Calculated properties

Fe2NiAl4 intermetallic (I4/mmm, tetragonal) by DFT (r2SCAN) => hyperbolic window width 0.00 eV, average interband contribution to Im(ε) in the 800–2500 nm range 45